- Cu3Ta4O12 (Immm): DFT-HSE06 calculated energy band gap 0.44 eV
- tetragonal InAs (indium monoarsenide) (P4₂/mnm): DFT-HSE06 calculated energy band gap 0.48 eV; vs experiment: InAs (phase not stated): band gap = 0.36 eV (300 K, thermal band gap)
- K4Bi3SbO12 (R3): DFT-HSE06 calculated energy band gap 2.29 eV
- tetragonal NaHg₂AlO₄ (P4₂/mcm): DFT-HSE06 calculated energy band gap 3.42 eV
- tetragonal AgCu₂TaSe₄ (P4̄2m): DFT-HSE06 calculated energy band gap 2.19 eV
- Ba5Ge2N6 (C2/c): HSE06 with spin-orbit coupling calculated energy band gap 2.32 eV
- monoclinic PbMgI₄ (P2/m): DFT-HSE06 calculated energy band gap 3.34 eV
- rhombohedral NiCr₂Te₃ (R3̄c): DFT-r2SCAN calculated energy band gap 0.00 eV